Simulation summary

[r2SCAN+rVV10] Al6CoGe2 (P-62m): spin polarisation of the current, negative for the minority spin = 0.00 %, root-mean-square Fermi velocity = 9.30 10⁵ m/s, lowest plasma frequency of any direction = 3.80 eV, resistivity times mean free path = 19.3 10⁻¹⁶ Ω m², resistivity times mean free path, along the best axis = 11.1 10⁻¹⁶ Ω m², resistivity times mean free path, along the worst axis = 30.5 10⁻¹⁶ Ω m²
[r2SCAN+rVV10] BaBi2 (Cmcm): spin polarisation of the current, negative for the minority spin = 0.00 %, root-mean-square Fermi velocity = 8.96 10⁵ m/s, lowest plasma frequency of any direction = 0.90 eV, resistivity times mean free path = 33.7 10⁻¹⁶ Ω m², resistivity times mean free path, along the best axis = 20.5 10⁻¹⁶ Ω m², resistivity times mean free path, along the worst axis = 289.0 10⁻¹⁶ Ω m²
[r²SCAN] Cu3GeLi2 (R-3m): spin polarisation of the current, negative for the minority spin = 0.00 %, lowest plasma frequency of any direction = 4.91 eV, highest plasma frequency of any direction = 7.88 eV, resistivity times mean free path = 10.8 10⁻¹⁶ Ω m², resistivity times mean free path, along the best axis = 6.8 10⁻¹⁶ Ω m², resistivity times mean free path, along the worst axis = 15.2 10⁻¹⁶ Ω m²
[r²SCAN] TaPd3 (Pm-3m): spin polarisation of the current, negative for the minority spin = 45 %, lowest plasma frequency of any direction = 4.14 eV, highest plasma frequency of any direction = 4.14 eV, resistivity times mean free path = 9.3 10⁻¹⁶ Ω m², resistivity times mean free path, along the best axis = 9.3 10⁻¹⁶ Ω m², resistivity times mean free path, along the worst axis = 9.3 10⁻¹⁶ Ω m²
[r²SCAN] BaNaNb2O6 (P4/mmm): spin polarisation of the current, negative for the minority spin = 0.00 %, lowest plasma frequency of any direction = 3.69 eV, highest plasma frequency of any direction = 3.80 eV, resistivity times mean free path = 21.7 10⁻¹⁶ Ω m², resistivity times mean free path, along the best axis = 20.6 10⁻¹⁶ Ω m², resistivity times mean free path, along the worst axis = 22.2 10⁻¹⁶ Ω m²
[r²SCAN] Ag6InMg3 (P2_1/m): spin polarisation of the current, negative for the minority spin = 0.00 %, lowest plasma frequency of any direction = 6.24 eV, highest plasma frequency of any direction = 7.35 eV, resistivity times mean free path = 12.7 10⁻¹⁶ Ω m², resistivity times mean free path, along the best axis = 10.8 10⁻¹⁶ Ω m², resistivity times mean free path, along the worst axis = 14.8 10⁻¹⁶ Ω m²
[r²SCAN] Hf2NZr (Immm): spin polarisation of the current, negative for the minority spin = 0.00 %, lowest plasma frequency of any direction = 3.14 eV, highest plasma frequency of any direction = 4.10 eV, resistivity times mean free path = 17.7 10⁻¹⁶ Ω m², resistivity times mean free path, along the best axis = 13.4 10⁻¹⁶ Ω m², resistivity times mean free path, along the worst axis = 21.7 10⁻¹⁶ Ω m²
[r²SCAN] BiNbTi2 (P4_2/mmc): spin polarisation of the current, negative for the minority spin = -25 %, lowest plasma frequency of any direction = 2.75 eV, highest plasma frequency of any direction = 3.00 eV, resistivity times mean free path = 18.1 10⁻¹⁶ Ω m², resistivity times mean free path, along the best axis = 17.5 10⁻¹⁶ Ω m², resistivity times mean free path, along the worst axis = 19.5 10⁻¹⁶ Ω m²
[r²SCAN] stannite-type Cu2GeTe4Zn: spin polarisation of the current, negative for the minority spin = 0.00 %, lowest plasma frequency of any direction = 0.49 eV, highest plasma frequency of any direction = 0.54 eV, resistivity times mean free path = 551.6 10⁻¹⁶ Ω m², resistivity times mean free path, along the best axis = 536.6 10⁻¹⁶ Ω m², resistivity times mean free path, along the worst axis = 584.4 10⁻¹⁶ Ω m²
[r²SCAN] ScZrPt6 (P63/mmc): spin polarisation of the current, negative for the minority spin = 0.00 %, lowest plasma frequency of any direction = 3.52 eV, highest plasma frequency of any direction = 3.75 eV, resistivity times mean free path = 15.8 10⁻¹⁶ Ω m², resistivity times mean free path, along the best axis = 15.0 10⁻¹⁶ Ω m², resistivity times mean free path, along the worst axis = 16.2 10⁻¹⁶ Ω m²
[r²SCAN] B19 IrW: spin polarisation of the current, negative for the minority spin = 0.00 %, lowest plasma frequency of any direction = 6.26 eV, highest plasma frequency of any direction = 7.01 eV, resistivity times mean free path = 7.7 10⁻¹⁶ Ω m², resistivity times mean free path, along the best axis = 6.8 10⁻¹⁶ Ω m², resistivity times mean free path, along the worst axis = 9.1 10⁻¹⁶ Ω m²
[r2SCAN+rVV10] AsCs2HgI6 (Fm-3m): spin polarisation of the current, negative for the minority spin = 0.00 %, root-mean-square Fermi velocity = 7.47 10⁵ m/s, lowest plasma frequency of any direction = 2.73 eV, resistivity times mean free path = 51.8 10⁻¹⁶ Ω m², resistivity times mean free path, along the best axis = 51.8 10⁻¹⁶ Ω m², resistivity times mean free path, along the worst axis = 51.8 10⁻¹⁶ Ω m²
[r²SCAN] Ba2In2Bi3 (Cmcm): spin polarisation of the current, negative for the minority spin = 0.00 %, lowest plasma frequency of any direction = 1.74 eV, highest plasma frequency of any direction = 2.77 eV, resistivity times mean free path = 41.1 10⁻¹⁶ Ω m², resistivity times mean free path, along the best axis = 30.1 10⁻¹⁶ Ω m², resistivity times mean free path, along the worst axis = 65.1 10⁻¹⁶ Ω m²
[r²SCAN] Ta3Te2 (I4/mmm): spin polarisation of the current, negative for the minority spin = 0.00 %, lowest plasma frequency of any direction = 1.47 eV, highest plasma frequency of any direction = 5.03 eV, resistivity times mean free path = 17.4 10⁻¹⁶ Ω m², resistivity times mean free path, along the best axis = 12.3 10⁻¹⁶ Ω m², resistivity times mean free path, along the worst axis = 99.3 10⁻¹⁶ Ω m²
[r2SCAN+rVV10] NdS8W6 (R-3): spin polarisation of the current, negative for the minority spin = 0.00 %, root-mean-square Fermi velocity = 2.41 10⁵ m/s, lowest plasma frequency of any direction = 1.07 eV, resistivity times mean free path = 46.4 10⁻¹⁶ Ω m², resistivity times mean free path, along the best axis = 21.8 10⁻¹⁶ Ω m², resistivity times mean free path, along the worst axis = 106.3 10⁻¹⁶ Ω m²
[r²SCAN] C3STi4 (P6_3/mmc): spin polarisation of the current, negative for the minority spin = 0.00 %, lowest plasma frequency of any direction = 2.06 eV, highest plasma frequency of any direction = 2.10 eV, resistivity times mean free path = 38.3 10⁻¹⁶ Ω m², resistivity times mean free path, along the best axis = 37.9 10⁻¹⁶ Ω m², resistivity times mean free path, along the worst axis = 39.1 10⁻¹⁶ Ω m²
[r2SCAN+rVV10] InS (Fm-3m): spin polarisation of the current, negative for the minority spin = 0.00 %, root-mean-square Fermi velocity = 8.29 10⁵ m/s, lowest plasma frequency of any direction = 6.46 eV, resistivity times mean free path = 10.6 10⁻¹⁶ Ω m², resistivity times mean free path, along the best axis = 10.6 10⁻¹⁶ Ω m², resistivity times mean free path, along the worst axis = 10.6 10⁻¹⁶ Ω m²
[r²SCAN] AlB2-type Si2Y: spin polarisation of the current, negative for the minority spin = 0.00 %, lowest plasma frequency of any direction = 5.37 eV, highest plasma frequency of any direction = 7.85 eV, resistivity times mean free path = 8.1 10⁻¹⁶ Ω m², resistivity times mean free path, along the best axis = 6.9 10⁻¹⁶ Ω m², resistivity times mean free path, along the worst axis = 12.7 10⁻¹⁶ Ω m²
[r2SCAN+rVV10] Ir2SnY2 (Immm): spin polarisation of the current, negative for the minority spin = 0.00 %, root-mean-square Fermi velocity = 4.81 10⁵ m/s, lowest plasma frequency of any direction = 3.15 eV, resistivity times mean free path = 16.5 10⁻¹⁶ Ω m², resistivity times mean free path, along the best axis = 11.4 10⁻¹⁶ Ω m², resistivity times mean free path, along the worst axis = 29.5 10⁻¹⁶ Ω m²
[r²SCAN] InSn3Y2 (Amm2): spin polarisation of the current, negative for the minority spin = 0.00 %, lowest plasma frequency of any direction = 4.08 eV, highest plasma frequency of any direction = 5.37 eV, resistivity times mean free path = 16.5 10⁻¹⁶ Ω m², resistivity times mean free path, along the best axis = 12.4 10⁻¹⁶ Ω m², resistivity times mean free path, along the worst axis = 20.6 10⁻¹⁶ Ω m²
[r²SCAN] GeNi4Zn3 (I4/mmm): spin polarisation of the current, negative for the minority spin = 0.00 %, lowest plasma frequency of any direction = 5.30 eV, highest plasma frequency of any direction = 7.46 eV, resistivity times mean free path = 8.8 10⁻¹⁶ Ω m², resistivity times mean free path, along the best axis = 7.3 10⁻¹⁶ Ω m², resistivity times mean free path, along the worst axis = 9.9 10⁻¹⁶ Ω m²
[r²SCAN] AlSi2Y2 (Immm): spin polarisation of the current, negative for the minority spin = 0.00 %, lowest plasma frequency of any direction = 3.11 eV, highest plasma frequency of any direction = 5.10 eV, resistivity times mean free path = 17.7 10⁻¹⁶ Ω m², resistivity times mean free path, along the best axis = 11.8 10⁻¹⁶ Ω m², resistivity times mean free path, along the worst axis = 26.1 10⁻¹⁶ Ω m²
[r²SCAN] AuHfNi (Pnma): spin polarisation of the current, negative for the minority spin = 0.00 %, lowest plasma frequency of any direction = 2.63 eV, highest plasma frequency of any direction = 4.42 eV, resistivity times mean free path = 16.8 10⁻¹⁶ Ω m², resistivity times mean free path, along the best axis = 11.8 10⁻¹⁶ Ω m², resistivity times mean free path, along the worst axis = 26.5 10⁻¹⁶ Ω m²
[r²SCAN] Ni2Si3 (P6_3/mmc): spin polarisation of the current, negative for the minority spin = 0.00 %, lowest plasma frequency of any direction = 5.09 eV, highest plasma frequency of any direction = 6.92 eV, resistivity times mean free path = 10.7 10⁻¹⁶ Ω m², resistivity times mean free path, along the best axis = 9.2 10⁻¹⁶ Ω m², resistivity times mean free path, along the worst axis = 16.0 10⁻¹⁶ Ω m²
[r²SCAN] LiNiSn2 (R3m): spin polarisation of the current, negative for the minority spin = 0.00 %, lowest plasma frequency of any direction = 5.48 eV, highest plasma frequency of any direction = 5.99 eV, resistivity times mean free path = 14.2 10⁻¹⁶ Ω m², resistivity times mean free path, along the best axis = 13.5 10⁻¹⁶ Ω m², resistivity times mean free path, along the worst axis = 15.9 10⁻¹⁶ Ω m²
[r²SCAN] BiScZr (I4/mmm): spin polarisation of the current, negative for the minority spin = 0.00 %, lowest plasma frequency of any direction = 2.44 eV, highest plasma frequency of any direction = 3.67 eV, resistivity times mean free path = 15.1 10⁻¹⁶ Ω m², resistivity times mean free path, along the best axis = 12.2 10⁻¹⁶ Ω m², resistivity times mean free path, along the worst axis = 29.0 10⁻¹⁶ Ω m²
[r²SCAN] C4HfTa3 (R-3m): spin polarisation of the current, negative for the minority spin = 0.00 %, lowest plasma frequency of any direction = 5.65 eV, highest plasma frequency of any direction = 6.23 eV, resistivity times mean free path = 10.7 10⁻¹⁶ Ω m², resistivity times mean free path, along the best axis = 10.2 10⁻¹⁶ Ω m², resistivity times mean free path, along the worst axis = 11.9 10⁻¹⁶ Ω m²
[r²SCAN] GeTa2 (I4/mcm): spin polarisation of the current, negative for the minority spin = 0.00 %, lowest plasma frequency of any direction = 3.29 eV, highest plasma frequency of any direction = 4.18 eV, resistivity times mean free path = 15.3 10⁻¹⁶ Ω m², resistivity times mean free path, along the best axis = 11.0 10⁻¹⁶ Ω m², resistivity times mean free path, along the worst axis = 19.0 10⁻¹⁶ Ω m²
[r2SCAN+rVV10] Nb3C2 (Fddd): spin polarisation of the current, negative for the minority spin = 0.00 %, root-mean-square Fermi velocity = 2.57 10⁵ m/s, lowest plasma frequency of any direction = 2.20 eV, resistivity times mean free path = 18.5 10⁻¹⁶ Ω m², resistivity times mean free path, along the best axis = 13.6 10⁻¹⁶ Ω m², resistivity times mean free path, along the worst axis = 26.8 10⁻¹⁶ Ω m²
[r2SCAN+rVV10] InLiMg (P6_3/mmc): spin polarisation of the current, negative for the minority spin = 0.00 %, root-mean-square Fermi velocity = 9.00 10⁵ m/s, lowest plasma frequency of any direction = 4.75 eV, resistivity times mean free path = 16.8 10⁻¹⁶ Ω m², resistivity times mean free path, along the best axis = 12.9 10⁻¹⁶ Ω m², resistivity times mean free path, along the worst axis = 20.0 10⁻¹⁶ Ω m²
[r²SCAN] NNb (Fm-3m): spin polarisation of the current, negative for the minority spin = 0.00 %, lowest plasma frequency of any direction = 9.72 eV, highest plasma frequency of any direction = 9.72 eV, resistivity times mean free path = 5.1 10⁻¹⁶ Ω m², resistivity times mean free path, along the best axis = 5.1 10⁻¹⁶ Ω m², resistivity times mean free path, along the worst axis = 5.1 10⁻¹⁶ Ω m²
[r²SCAN] A15 GeV3 (Pm-3n): spin polarisation of the current, negative for the minority spin = -17 %, lowest plasma frequency of any direction = 3.52 eV, highest plasma frequency of any direction = 3.52 eV, resistivity times mean free path = 9.5 10⁻¹⁶ Ω m², resistivity times mean free path, along the best axis = 9.5 10⁻¹⁶ Ω m², resistivity times mean free path, along the worst axis = 9.5 10⁻¹⁶ Ω m²